DFT results

DFT-PBEsol run on α-cristobalite SiO₂(101) slab bearing 4.9 single silanols (≡Si-OH) per square nanometer of surface, band of the antisymmetric deformation of CH3 bonded to N (mixed with the umbrella of CH3 bonded to N; 8 modes per cell) at the reacting site after the step O-H* + SiMe2(NMe2)2 → O-SiMe(NMe2)2* + CH4, 1.6 nm² cell (remark: not checked against measurements; the product may have lower forms) finished: I_IR per cell (E ⊥ surface) = 26 km/mol